* Cd4Zn3HgSe8 [Cm]: r2SCAN meta-GGA (remark: doubtful: it includes the strain energy of another functional's geometry) mixing energy relative to CdHgSe2 and CdZnSe2 in the Pmn21 structure 3.712 meV atom⁻¹